We ran HSE06 on r²SCAN geometries on an In atom (bonded to 5 O; 3.60 Å from the defect) at an O vacancy holding one H (charge +1; as H on metal; the missing O was bonded to 1 Ga and 3 Zn; nearest metals Zn at 2.0 Å, Zn at 2.2 Å, Ga at 2.3 Å, Zn at 2.7 Å and Zn at 3.3 Å) in In-Ga-Zn oxide (amorphous, 2:1:2 metal atomic ratio) (remark: such values missed their lab check, which had only other elements; a learned potential made the glass) and found that its C_Q(¹¹⁵In) is -245 MHz.

We ran LAK on r²SCAN geometries on an In atom (bonded to 5 O; to 6 O without the defect; 3.23 Å from the defect) at interstitial H (charge -1; as H on metal; nearest metals In at 1.8 Å, In at 1.9 Å, Zn at 2.9 Å, In at 3.0 Å and In at 3.2 Å) in amorphous In-Zn oxide (In:Zn = 2:1) (remark: such values missed their lab check, which had only other elements; a learned potential made the glass; usually not the lowest form at this charge) and found that its C_Q(¹¹⁵In) is -260 MHz.

When an In atom (bonded to 5 O; 3.92 Å from the defect) at interstitial H (charge -1; as a hydroxyl; nearest metals In at 2.6 Å, Zn at 2.6 Å, In at 2.7 Å, Ga at 2.8 Å and Ga at 3.0 Å) in amorphous In-Ga-Zn oxide (In:Ga:Zn = 3:2:1) is calculated with r2SCAN (remark: such values missed their lab check, which had only other elements; a learned potential made the glass; it may ionize in a larger cell; metals trap two of the electrons, and in HSE06 such forms are almost never as stable as charge +1), the C_Q(¹¹⁵In) is -292 MHz and the ηQ is 0.57.

We ran r2SCAN on an In atom (bonded to 5 O; 2.87 Å from the defect) at interstitial H (charge +1; as a hydroxyl; nearest metals In at 2.6 Å, In at 2.7 Å, In at 2.8 Å, In at 2.9 Å and In at 2.9 Å) in amorphous In2O3 (remark: such values missed their lab check, which had only other elements; a learned potential made the glass) and found that its C_Q(¹¹⁵In) is 346 MHz and its ηQ is 0.42.

We ran r2SCAN on an In atom (bonded to 4 O and 1 H; to 5 O without the defect; 1.82 Å from the defect) at an O vacancy with one H 4.3 Å away (charge -1; as H on metal; the missing O was bonded to 2 In and 1 Ga; the metals nearest to the vacant site are In at 1.8 Å, In at 2.0 Å, In at 2.2 Å, In at 2.3 Å and In at 3.8 Å) in amorphous In-Ga oxide (In:Ga = 2:1) (remark: such values missed their lab check, which had only other elements; a learned potential made the glass; it may ionize in a larger cell; metals trap two of the electrons, and in HSE06 such forms are almost never as stable as charge +1) and found that its C_Q(¹¹⁵In) is -139 MHz and its ηQ is 0.76.

We ran HSE06 on r²SCAN geometries on an In atom (bonded to 5 O; 3.47 Å from the defect) at interstitial H (charge -1; as H on metal; nearest metals Zn at 1.6 Å, In at 2.0 Å, In at 3.3 Å, In at 3.3 Å and Zn at 3.4 Å) in amorphous In-Ga-Zn oxide (In:Ga:Zn = 5:1:6) (remark: such values missed their lab check, which had only other elements; a learned potential made the glass; usually not the lowest form at this charge) and found that its C_Q(¹¹⁵In) is 260 MHz.

When an In atom (bonded to 6 O; 2.79 Å from the defect) at interstitial H (charge -1; as a hydroxyl; nearest metals Zn at 2.5 Å, In at 2.8 Å, Zn at 2.9 Å, Zn at 3.1 Å and In at 3.1 Å) in amorphous In-Zn oxide (In:Zn = 1:2) is calculated with r2SCAN (remark: such values missed their lab check, which had only other elements; a learned potential made the glass; it may ionize in a larger cell; metals trap two of the electrons, and in HSE06 such forms are almost never as stable as charge +1), the C_Q(¹¹⁵In) is -187 MHz and the ηQ is 0.89.

We ran LAK on r²SCAN geometries on an In atom (bonded to 4 O; to 5 O without the defect; 2.72 Å from the defect) at an O vacancy (charge 0; the missing O was bonded to 2 In and 2 Ga; nearest metals Ga at 1.7 Å, In at 1.9 Å, Ga at 2.6 Å, In at 2.7 Å and Ga at 3.6 Å) in In-Ga-Zn oxide (amorphous, 2:3:1 metal atomic ratio) (remark: such values missed their lab check, which had only other elements; a learned potential made the glass) and found that its C_Q(¹¹⁵In) is 272 MHz.

We ran LAK on r²SCAN geometries on an In atom (bonded to 6 O; 2.65 Å from the defect) at interstitial H (charge -1; as a hydroxyl; nearest metals Zn at 2.4 Å, In at 2.7 Å, In at 3.1 Å, Ga at 3.1 Å and Ga at 3.2 Å) in amorphous In-Ga-Zn oxide (In:Ga:Zn = 4:1:1) (remark: such values missed their lab check, which had only other elements; a learned potential made the glass; it may ionize in a larger cell; metals trap two of the electrons, and in HSE06 such forms are almost never as stable as charge +1; includes a lasting rearrangement of the glass) and found that its C_Q(¹¹⁵In) is 140 MHz.

When an In atom (bonded to 6 O at 2.08 to 2.32 Å) (the 2nd highest in coupling of 3 such) in In-Ga-Zn oxide (amorphous, 3:1:1 metal atomic ratio) (quenched sample no. 5, free of defects) is calculated with LAK on r²SCAN geometries (remark: such values missed their lab check, which had only other elements; a learned potential made the glass), the C_Q(¹¹⁵In) is -204 MHz.

We ran r²SCAN with semicore states on an In atom (bonded to 6 O at 2.09 to 2.59 Å) in amorphous oxide of In and Zn in the atomic ratio 1:1 (quenched sample no. 5, free of defects) (remark: such values missed their lab check, which had only other elements; a learned potential made the glass) and found that its C_Q(¹¹⁵In) is -253 MHz.

We ran HSE06 on r²SCAN geometries on an In atom (bonded to 6 O; 3.89 Å from the defect) at interstitial H (charge -1; as H on metal; nearest metals In at 1.8 Å, In at 2.3 Å, In at 2.5 Å, In at 3.1 Å and In at 3.1 Å) in amorphous In-Zn oxide (In:Zn = 5:1) (remark: such values missed their lab check, which had only other elements; a learned potential made the glass; usually not the lowest form at this charge; includes a lasting rearrangement of the glass) and found that its C_Q(¹¹⁵In) is -240 MHz.

When an In atom (with a share of the trapped electrons; neighbours O at 2.16, 2.19, 2.27 and 2.32 Å; nearest metal In at 2.99 Å; 2.04 Å from the defect) at an O vacancy holding one H (charge -1; as H on metal; the missing O was bonded to 4 In; nearest metals In at 2.0 Å, In at 2.0 Å, In at 2.5 Å, In at 2.5 Å and Zn at 3.4 Å) in In-Ga-Zn oxide (amorphous, 10:1:1 metal atomic ratio) is calculated with HSE06 on r²SCAN geometries (remark: such values missed their lab check, which had only other elements; a learned potential made the glass; it may ionize in a larger cell; metals trap two of the electrons, and in HSE06 such forms are almost never as stable as charge +1), the C_Q(¹¹⁵In) is -210 MHz and the ηQ is 0.33.

When an In atom (bonded to 6 O at 2.10 to 2.32 Å) in amorphous oxide of In and Ga in the atomic ratio 3:1 (quenched sample no. 8, free of defects) is calculated with LAK on r²SCAN geometries (remark: such values missed their lab check, which had only other elements; a learned potential made the glass), the C_Q(¹¹⁵In) is 181 MHz.

When an In atom (bonded to 5 O; 2.67 Å from the defect) at an O vacancy (charge +2; the missing O was bonded to 3 In; nearest metals In at 2.7 Å, In at 2.7 Å, Ga at 2.8 Å, In at 2.9 Å and In at 3.2 Å) in amorphous In-Ga oxide (In:Ga = 1:1) is calculated with HSE06 on r²SCAN geometries (remark: such values missed their lab check, which had only other elements; a learned potential made the glass), the C_Q(¹¹⁵In) is -206 MHz.

We ran LAK on r²SCAN geometries on an In atom (bonded to 5 O; to 6 O without the defect; 3.36 Å from the defect) at an O vacancy (charge 0; the missing O was bonded to 1 In and 2 Ga; nearest metals Ga at 1.4 Å, Ga at 1.5 Å, In at 3.3 Å, In at 3.4 Å and Ga at 3.5 Å) in In-Ga-Zn oxide (amorphous, 1:2:1 metal atomic ratio) (remark: such values missed their lab check, which had only other elements; a learned potential made the glass; includes a lasting rearrangement of the glass) and found that its C_Q(¹¹⁵In) is -297 MHz.